Li3PrPm2Te6 in C2/m by r2SCAN+rVV10 => V/N 30.0 Å3/atom
Ca6 I3 N2 P1 in C2/m by r2SCAN+rVV10 shifted to the HSE06 gap => long-wavelength refractive index 2.29, high-frequency dielectric constant 5.26, n at 589 nm 2.44, Δn(λ → ∞) 0.037, Δn(589 nm) 0.033, V-number 11